a shorted capacitor of wurtzite AlN (0001) between Ti-ended TiN(111) electrodes, 8 cation planes thick, rock-salt TiN strained to fit the film, abrupt single-domain model, with 1/3 N added for each outermost cation at its top interface, polarized away from the top interface by RPBE on r2SCAN+rVV10 geometries (remark: not checked against measurements) => E_⊥ in the film (normal to the film plane, negative if opposing P) -2.4 MV/cm
polar o-phase (Pca21) Hf0.5Zr0.5O2(001) with RuAl(110) top and bottom contacts shorted together, 8 cation planes, ordered alloy, CsCl-type RuAl matched to film, abrupt, single domain, P from cubic fluorite, O added at 1/2 per outermost cation at the top interface, polarized toward the top interface by LDA on r2SCAN+rVV10 geometries (remark: not checked against measurements) => E_⊥ in the film (normal to the film plane, negative if opposing P) 0.4 MV/cm
a shorted capacitor of polar (Pca21) Hf0.5Zr0.5O2 (001) between Ti-ended TiN(111) electrodes, 8 cation planes thick, ordered alloy, rock-salt TiN strained to fit the film, single domain, polarization counted from cubic fluorite, with Ge in place of all the outermost cations at its top interface, polarized toward the top interface by PBEsol on r2SCAN+rVV10 geometries (remark: not checked against measurements; an interface reacted) => E_⊥ in the film (normal to the film plane, negative if opposing P) 3.9 MV/cm
short-circuited Mo(110)/Hf0.5Zr0.5O2(001)/Mo(110) capacitor with a polar Pca2_1 film, 8 cation planes thick, ordered alloy, bcc Mo strained to fit the film, single domain, polarization counted from cubic fluorite, with Sn in place of all the outermost cations at its top interface, polarized away from the top interface by RPBE on r2SCAN+rVV10 geometries (remark: not checked against measurements; an interface reacted) => E_⊥ in the film (normal to the film plane, negative if opposing P) -4.8 MV/cm
short-circuited Mo(110)/HfO2(001)/Mo(110) capacitor with a polar Pca2_1 film, 8 cation planes thick, bcc Mo strained to fit the film, abrupt single-domain model, polarization counted from cubic fluorite, with 1/2 O added and 1/2 H added for each outermost cation at its top interface, polarized away from the top interface by TASK on r2SCAN+rVV10 geometries (remark: not checked against measurements) => E_⊥ in the film (normal to the film plane, negative if opposing P) 2.2 MV/cm
a shorted capacitor of polar (Pca21) HfO2 (111) between Ru(0001) electrodes, 6 cation planes thick, hcp Ru strained to fit the film, abrupt single-domain model, polarization counted from cubic fluorite, with 1 O added for each outermost cation at its top interface, polarized away from the top interface by LDA on r2SCAN+rVV10 geometries (remark: not checked against measurements) => E_⊥ in the film (normal to the film plane, negative if opposing P) -3.8 MV/cm
a shorted capacitor of polar (Pca21) Hf0.5Zr0.5O2 (001) between W(110) electrodes, 8 cation planes thick, ordered alloy, bcc W strained to fit the film, abrupt single-domain model, polarization counted from cubic fluorite, with 1/2 O removed and 1/2 F added for each outermost cation at its top interface, polarized toward the top interface by r2SCAN+rVV10 (remark: not checked against measurements) => E_⊥ in the film (normal to the film plane, negative if opposing P) 2.0 MV/cm
short-circuited metal-insulator-metal stack (metal: Pt(111), insulator: wurtzite AlN(0001)), 8 cation planes thick, fcc Pt strained to fit the film, abrupt single-domain model, with 2/3 N added for each outermost cation at its top interface, polarized away from the top interface by LDA on r2SCAN+rVV10 geometries (remark: not checked against measurements; an electrode reconstructed) => E_⊥ in the film (normal to the film plane, negative if opposing P) -1.8 MV/cm